- bare Cu(111) slab, Si(NCO)4 adsorbed on a full inhibitor layer of butanethiol (bound by BuSH → C4H9S* + ½ H2; 6.1 per nm²), 1.48 nm² surface unit cell: rev-vdW-DF2//r2SCAN+rVV10 (remark: not checked against measurements) molecular adsorption energy (negative if bound) -0.36 eV
- bare Mo(110) slab, reaction C4H11OSi* → CH3* + C3H8OSi* at a full inhibitor layer of methoxytrimethylsilane (bound by SiMe3(OMe) → SiC4H11O* + ½ H2; 2.6 per nm²), 1.54 nm² surface unit cell: transition-state theory on optB88-vdW//r2SCAN+rVV10 (remark: r2SCAN+rVV10 missed its lab check on layers' densities and losses; a higher saddle may lie on the way; other bonds change too; with estimated vibrations) Arrhenius activation energy Ea,f of the forward step, T = 250 °C 0.87 eV, decadic logarithm of the rate constant for the forward step in s⁻¹ at 250 °C 4.5, log10 of the gross forward rate per site in s⁻¹ at 250 °C, not corrected for the reverse reaction 4.5
- non-crystalline Si3N4 with 4.3 surface NH2 and 4.3 surface NH per square nanometer, tetrakis(dimethylamido)hafnium adsorbed on a full inhibitor layer of benzoic acid (bound by PhCOOH + NH2* → C7H5O2* + NH3; 4.3 per nm²), 1.16 nm² surface unit cell: r2SCAN+rVV10 (remark: not checked against measurements; one patch of a glass that a learned potential made; the slab has a lower form) molecular adsorption energy (negative if bound) -0.76 eV
- clean (100)-oriented TiN surface, reaction TiBr4 → TiBr3* + Br* at a full inhibitor layer of butanethiol (bound by BuSH → C4H9S* + ½ H2; 5.6 per nm²), less one molecule per cell,, surface cell area 1.78 nm², p = 10 Pa: transition-state theory on optB88-vdW//r2SCAN+rVV10 (remark: not checked against measurements; an unconfirmed saddle; the inhibitors move aside, over an unknown barrier; the reference layer relaxed to a lower form; with estimated vibrations) kB T² d ln k/dT for the reaction from the adsorbed state at 400 °C 1.18 eV, log10 of the surface reaction rate constant relative to the adsorbed state, k in s⁻¹, T = 400 °C 3.2, log10 of the gross forward rate per site in s⁻¹ at 400 °C, not corrected for the reverse reaction -6.0
- OH-terminated amorphous HfO2 (6.7 OH nm⁻²), reaction O-[C3H9Si]* + GaCl3 → O-GaCl2* + [C3H9Si]Cl at a full inhibitor layer of (dimethylamino)trimethylsilane (bound by SiMe3(NMe2) + H* → SiC3H9* + C2H7N; 2.5 per nm²), less one molecule per cell,, 1.19 nm² surface unit cell: r2SCAN+rVV10 (remark: one patch of a glass that a learned potential made) r‡(Si–Cl) for the reacting atoms 2.43 Å, r‡(Ga–O) for the reacting atoms 1.85 Å, r‡(Si–O) for the reacting atoms 2.09 Å, r‡(Ga–Cl) for the reacting atoms 2.25 Å
- OH-terminated amorphous SiO2 (4.1 OH nm⁻²), reaction O-H* + NiCp2 → O-Ni(C5H5)* + CpH (NiCp2 = bis(cyclopentadienyl)nickel), surface cell area 1.45 nm², p = 10 Pa: transition-state theory on r2SCAN+rVV10 (remark: this method missed its lab check on sticking probabilities; one patch of a glass that a learned potential made; the adsorbed and transition states count from slightly different forms of the surface; the reference surface relaxed to a lower form; the slab has a lower form) kB T² d ln k/dT for the reaction from the adsorbed state at 250 °C 0.93 eV, log10(A / s⁻¹) for the reaction from the adsorbed state at 250 °C 12.4, log10 of the surface reaction rate constant relative to the adsorbed state, k in s⁻¹, T = 250 °C 3.5
- (2×1)-O/W(110) with 1/2 ML of O at 3-fold sites, reaction MoO2Cl2 → MoO2Cl* + Cl* at a full inhibitor layer of (dimethylamino)trimethylsilane (bound by SiMe3(NMe2) → SiC3H9* + C2H6N*; 1.2 per nm²), 1.70 nm² surface unit cell: r2SCAN+rVV10 (remark: not checked against measurements; an unconfirmed saddle) ΔE‡ relative to the separated reactants -2.16 eV, activation energy Ea referenced to the adsorbed state 0.13 eV, shift of the transition-state energy by the inhibitor, inhibited less uninhibited surface, each at its best site 0.09 eV
- bare Ru(0001) slab, reaction [C8H17S]* + Ru(tmm)(CO)3 → [C8H17S]Ru(tmm)(CO)2* + CO (Ru(tmm)(CO)3 = tricarbonyl(trimethylenemethane)ruthenium) at a full inhibitor layer of 1-octanethiol (bound by OctSH → C8H17S* + ½ H2; 5.7 per nm²), less one molecule per cell,, 1.57 nm² surface unit cell: optB88-vdW//r2SCAN+rVV10 (remark: not checked against measurements; from a constrained structure, not a true saddle; the reference layer relaxed to a lower form; the top may be a constrained point on the way into the layer) ΔE‡ relative to the separated reactants 0.83 eV
- amorphous MoO3 slab with a surface OH density of 4.1 per nm², modeling the native oxide on molybdenum, reaction BuPO3H2* → BuPO3H2 at a full inhibitor layer of butylphosphonic acid (bound by BuPO3H2 + OH* → PC4H10O3* + H2O; 3.4 per nm²), 1.46 nm² surface unit cell: rev-vdW-DF2//r2SCAN+rVV10 (remark: r2SCAN+rVV10 missed its lab check on layers' densities and losses; from a constrained structure, not a true saddle; one patch of a glass that a learned potential made) reaction barrier 1.23 eV
- OH-terminated amorphous Al2O3 (7.2 OH nm⁻²), reaction [C2H5O]* + Mo(NtBu)2(NMe2)2 → NMe2* + [C2H5O]Mo(NtBu)2(NMe2) (Mo(NtBu)2(NMe2)2 = bis(tert-butylimido)bis(dimethylamido)molybdenum) at a full inhibitor layer of ethanol (bound by EtOH + OH* → C2H5O* + H2O; 5.4 per nm²), less one molecule per cell,, surface cell area 1.11 nm², p = 10 Pa: transition-state theory on optB88-vdW//r2SCAN+rVV10 (remark: not checked against measurements; crowded by its periodic images; from a constrained structure, not a true saddle; in the adsorbed product the ligand only bridges to the surface; one patch of a glass that a learned potential made; the constraint may raise the top; the slab has a lower form; with estimated vibrations) log10 of the site-normalised net rate (s⁻¹) at 150 °C, parallel reactions not considered -12.6, log10 of the site-normalised net rate (s⁻¹) at 250 °C, parallel reactions not considered -11.2, log10 of the site-normalised net rate (s⁻¹) at 350 °C, parallel reactions not considered -10.3
- Si(100)-(2×1) with H-Si-Si-H dimers versus OH-terminated amorphous SiO2 (4.1 groups/nm²), initial uptake of tetraisopropoxohafnium with no inhibitor, precursor partial pressure 10 Pa: transition-state theory on optB88-vdW//r2SCAN+rVV10 (no better than guessing on published processes) (remark: r2SCAN+rVV10 missed its lab check on sticking probabilities; first steps on ideal surfaces, not a film's selectivity; one patch of a glass that a learned potential made; the limits are for a further step that takes 1 s or no time; the slab has a lower form; this approach missed its lab check on selectivity) lower bound on log10 of the ratio of the uptake rate on H-terminated Si to that on SiO2 at 150 °C -10.3, lower bound on log10 of the ratio of the uptake rate on H-terminated Si to that on SiO2 at 250 °C -9.5, lower bound on log10 of the ratio of the uptake rate on H-terminated Si to that on SiO2 at 350 °C -8.9, log10 uptake rate ratio (H-terminated Si/SiO2, 150 °C, upper bound) -7.4, log10 uptake rate ratio (H-terminated Si/SiO2, 250 °C, upper bound) -7.4, log10 uptake rate ratio (H-terminated Si/SiO2, 350 °C, upper bound) -7.4
- amorphous WO3 with 4.1 OH per nm² (a model of tungsten's native oxide), carrying the product of O-H* + Ru(acac)3 → O-Ru(acac)2* + Hacac, reaction Ru(acac)2* + H2 → RuH(acac)* + Hacac, 1.46 nm² surface unit cell: rev-vdW-DF2//r2SCAN+rVV10 (remark: not checked against measurements; an approximate top, which may be no true saddle; an unconfirmed saddle; one patch of a glass that a learned potential made; the precursor's own reaction is doubtful) activation energy Ea referenced to the adsorbed state 1.49 eV, ΔE‡ relative to the separated reactants 1.41 eV